Q: What does DFT-LDA give for CaAl2Ga2O7 (space group P-1, triclinic) (remark: doubtful: it includes the strain energy of another functional's geometry)?
A: The mixing energy relative to CaGa4O7 and CaAl4O7 in the C2/c structure is 3.473 meV/atom.

Q: What does DFT-LDA give for Ca2Al7GaO14 (space group P1, triclinic) (remark: doubtful: it includes the strain energy of another functional's geometry)?
A: The mixing energy relative to CaGa4O7 and CaAl4O7 in the C2/c structure is 1.213 meV/atom.